{"formula": "In3GeO6", "sg": "Cmc2_1, #36", "xc": "r2SCAN", "lattice parameter a [angstrom]": 8.676, "lattice parameter b [angstrom]": 10.66, "c-axis lattice parameter [angstrom]": 5.595}
{"formula": "Mg2CdY3Cu3", "sg": "Amm2, #38", "xc": "LAK", "density of states N(E) averaged over approximately EF ± 0.4 eV [states/eV per atom]": 0.728}
{"formula": "kesterite CZTS", "case": "selenium at the zinc position, 1 out of 4", "xc": "r2SCAN", "lattice parameter a [angstrom]": 5.446, "c-axis lattice parameter [angstrom]": 10.91, "mean distance between the dopant and its 4 nearest neighbours [angstrom]": 2.617, "lattice volume change on a per-atom basis [%]": 1.979}
{"formula": "Sr2ZnIn2", "sg": "C2/m, #12", "case": "neutral indium vacancy (next to 2 Zn), vs. pure elements, 30 atoms/cell", "xc": "r2SCAN", "defect formation enthalpy ΔHf [eV]": 1.40}
{"formula": "BaMn2Bi2(100) surface", "sg": "I4/mmm, #139", "case": "6.8 Å slab", "xc": "HSE12", "remark": "not the ground state", "computed electronic band gap [eV]": 0.00}
{"formula": "Mn2CoGa", "sg": "F-43m, #216", "case": "germanium at the cobalt position, 1 out of 8", "xc": "PBEsol+DMFT", "largest long-lived d-shell local moment in the paramagnetic state [μ_B]": 3.362, "largest equal-time local magnetic moment of any d shell [μ_B]": 3.565}
{"formula": "CaMgAg4Au", "sg": "I-4m2", "xc": "BEEF-vdW", "density of states N(E) averaged over approximately EF ± 0.4 eV [states/eV per atom]": 0.386, "formation energy referenced to the I-4m2 phases of CaMgAg5 and CaMgAu5 [meV per atom]": 5.369}
{"formula": "lanthanum(III) selenide", "sg": "P2_1/m, #11", "case": "neutral selenium vacancy (4-fold site), 30-atom supercell", "xc": "r2SCAN", "average nearest-neighbor outward relaxation at the defect site [angstrom]": 0.229, "greatest distance moved by any host atom [angstrom]": 0.340}
{"formula": "Li3BaTa4O12", "sg": "Im-3, #204", "case": "neutral lithium vacancy, 40-atom supercell", "xc": "vdW-DF-cx", "remark": "doubtful: the average over energy may be far from the value at the Fermi level itself, and can even change the other way", "density of states N(E) averaged over approximately EF ± 0.4 eV [states/eV per atom]": 0.105}
{"formula": "YPd2ZnGa2", "sg": "P-3m1, #164", "xc": "PET-OMat-S (machine-learned potential)", "formation energy per atom [eV/atom]": -0.68}
{"formula": "VW7", "sg": "P4/mmm, #123", "case": "neutral hydrogen at an interstitial site, V-rich limit, 32-atom supercell", "xc": "PET-OMAD-S (machine-learned potential)", "defect formation enthalpy ΔHf [eV]": 0.43}
{"formula": "K2MnReF12", "sg": "R-3m, #166", "xc": "r2SCAN", "density [g/cc]": 3.979, "average nearest-neighbor distance [angstrom]": 1.947, "lattice parameter a [angstrom]": 7.366, "c-axis lattice parameter [angstrom]": 14.58, "average distance from Re to its 6 nearest neighbors [angstrom]": 1.851, "average distance from Mn to its 6 nearest neighbors [angstrom]": 1.818}